Calculated properties

With r²SCAN, we obtain for the bcc Mo(110)/Mo(110) interface with 7.1 × 10¹⁴ N atoms/cm² between the two sides (listed from the bottom up, close-packed rows parallel) (remark: an idealized interface) an average QTAIM (Bader) charge of the interlayer N atoms of -1.51 e and a d$_{min}$(N-Mo) of 2.05 Å. Calculations on a two-dimensional GeSe monolayer with the SnS-type lattice (at -2% strain along the armchair axis with the other axis held, in a form with the polar displacement turned along the zigzag axis, on the polar form's lattice) with LDA (remark: not checked against measurements) yield a relative energy (polar phase set to zero) of 4.12 meV per 4-atom cell.